DFT results

β-LiGaO₂ was studied in DFT (r2SCAN), where its m_e* equals 0.42 m0.
SrAgGa₂Ge (space group Imm2, No. 44) was studied in DFT (r2SCAN), where its unscreened Drude plasma energy equals 4.46 eV, its smallest principal value of unscreened ħω_p equals 3.52 eV, its ħω of the lowest plasmon equals 13.18 eV, its fraction of incident sunlight absorbed by an opaque specimen equals 44 %, its daylight transmission at 10 nm thickness equals 18 % and its width of the photon-energy range with hyperbolic dispersion equals 0.00 eV.
EuBi3O4Br4 (space group P4mm) was studied in r2SCAN+rVV10, where its local magnetic moment on Eu equals 6.04 Bohr magnetons.
BaYMg₄ (space group F4̄3m, No. 216) was studied in DFT (r2SCAN), where its interband ε_2 at 0.5 eV equals 75, its interband ε_2 at 0.75 eV equals 90, its interband ε_2 at 1 eV equals 32, its interband ε_2 at 1.25 eV equals 25, its interband ε_2 at 1.5 eV equals 12 and its interband ε_2 at 2 eV equals 7.2.